Simulation summary

Calculations on indium phosphide (InP) in F-43m, no. 216 (in uniaxial strain normal to (100), lateral lattice held) with r2SCAN yield a length of the most stretched In–P bond at 33% tensile strain of 2.867 Å, a length of the most stretched In–P bond at 36% tensile strain of 2.897 Å, a length of the most stretched In–P bond at 39% tensile strain of 2.928 Å, a length of the most stretched In–P bond at 42% tensile strain of 2.959 Å and a length of the most stretched In–P bond at 45% tensile strain of 2.991 Å.